Calculated properties

Al2In2PAs3 [R3m], fixed In2Ga2PAs3 cell
functional: LDA
theoretical band gap: 0.69 eV

NiCoGeSi [Pmn2_1], +2.4% [010] uniaxial strain, lateral dimensions fixed
functional: LDA
density of states within about 0.2 eV of the Fermi level: 0.371 states/eV per atom
energy relative to the unstrained cell: 6.153 meV/atom
uniaxial stress, positive in tension: 6.671 GPa

TaWCSi [R3m]
functional: SevenNet-l3i5 (machine-learned potential)
formation energy: -0.25 eV/atom

ordered WS0.75Se1.25 [P3m1], P3m1 ordered phase, 10% dissimilar pairs
functional: PBE
remark: doubtful: it includes the strain energy of another functional's geometry
formation energy: -0.65 eV/atom

SnLi4SiAs4 [Amm2]
functional: LAK
theoretical band gap: 0.00 eV

rutile hafnium dioxide [P4_2/mnm]
functional: HSE03
theoretical smallest direct gap: 5.279 eV
observed: HfO2 (phase not stated): smallest direct gap 5.9 eV

ordered MgS0.8Te0.2 [R3m]
functional: r2SCAN
remark: doubtful: it includes the strain energy of another functional's geometry
formation energy: -1.49 eV/atom

ordered Ge0.125Si0.875 [Pm]
functional: PET-MAD-S 1.6 (machine-learned potential)
remark: without LO-TO splitting
highest zone-center phonon: 501 cm-1

ordered FeSe0.75Te0.25 [Pmm2], -1% (001) biaxial strain
functional: SevenNet-l3i5 (machine-learned potential)
energy relative to the unstrained cell: 0.130 meV/atom
mean in-plane stress, positive in tension: -0.555 GPa

NbHf5N6 [C2/m], +0.75% (001) biaxial strain
functional: PET-OMat-S (machine-learned potential)
energy relative to the unstrained cell: 1.686 meV/atom
mean in-plane stress, positive in tension: 3.122 GPa

CSi11 [P3m1]
functional: GFN1-xTB (tight binding)
volume: 20.2 Å³/atom

LuBiAl2O6 [R3]
functional: HSE06@PBE
theoretical band gap: 4.25 eV

spinel magnesium thioaluminate
functional: PBEsol
formation energy: -1.23 eV/atom

ordered Zr0.5Ti0.5Si2 [F222], shear strain of +1.5% between the [100] and [010] directions
functional: PBEsol
density of states within about 0.2 eV of the Fermi level: 0.350 states/eV per atom
energy relative to the unstrained cell: 1.097 meV/atom
shear stress: 1.561 GPa

MoSeTe [P6_3mc]
functional: PBE+D3(BJ)
hole mass (harmonic mean over directions): 1.082 m_e
shear modulus (Hill average): 41.30 GPa
Young's modulus (Hill average): 98.52 GPa
elastic constant C11: 159.2 GPa
elastic constant C12: 34.63 GPa

SiGe5N8 [Pm], -3% biaxial strain in the (001) plane
functional: PBEsol
electron effective mass: 0.31 m_e

Ga5InN6 [P31m], -2% (10-10) biaxial strain
functional: PBEsol
volume: 11.7 Å³/atom

TiGa2O5 [C2/c], uniaxial strain ∥ [010]: -0.8%
functional: PBE
volume: 10.5 Å³/atom

wurtzite CuCl [P63mc]
functional: GLLB-SC
theoretical band gap: 2.53 eV
observed: CuCl (phase not stated): band gap 3.43 eV (4.2 K)

Sc2AsPO8 [I-4m2], under biaxial strain of +1.5% in the (001) plane, other dimensions fixed
functional: PBEsol
hole mass (harmonic mean over directions): 2.943 m_e
energy relative to the unstrained cell: 4.283 meV/atom
mean in-plane stress, positive in tension: 4.232 GPa

full-Heusler AlFe2Nb [Fm-3m]
functional: r2SCAN
theoretical band gap: 0.61 eV

NiO (nickel monoxide) [R-3m]
functional: r2SCAN
largest spin moment on one atom: 1.560 μB
observed: ordered moment 2 μB (rhombohedral, for Ni, neutron diffraction)

NaCl-type stannous sulfide
functional: PBE
bulk modulus: 54 GPa
observed: SnS (alpha): bulk modulus 36.6 GPa

HfSSe [C2/m], at 1.5 GPa
functional: PBE+D3(BJ)
lattice constant a: 13.17 Å
lattice constant b: 3.629 Å
lattice constant c: 6.274 Å
density: 7.239 g/cm³
mean distance to the nearest neighbour: 2.569 Å
shortest distance from Hf to its first shell of neighbours: 2.530 Å

GaInAl2O6 [R3]
functional: SevenNet-0+D3(BJ) (machine-learned potential)
volume: 9.8 Å³/atom

Pt3TiSi4 [Pm]
functional: PBEsol
density of states within about 0.2 eV of the Fermi level: 0.569 states/eV per atom

L10 ZnPt [P4/mmm], +1% (001) biaxial strain
functional: r2SCAN
density of states within about 0.2 eV of the Fermi level: 0.202 states/eV per atom
mean Fermi velocity: 11.73 10⁵ m/s

AuSbTe2 [R3m]
functional: PET-OMat-S (machine-learned potential)
volume: 35.4 Å³/atom

SbGaSe2Te [R3m]
functional: LDA
density of states at the Fermi level: 0.134 states/eV per atom

Al2Ga3InP6 [Cm]
functional: PBEsol
electron effective mass: 0.21 m_e

NiAuSe2 [Amm2], under 4.5 GPa
functional: PBEsol
density of states within about 0.4 eV of the Fermi level: 0.680 states/eV per atom

Cd2SiO4 (cadmium orthosilicate) [I4/mmm], fixed Ca2SiO4 cell
functional: PBE+U
theoretical smallest direct gap: 1.857 eV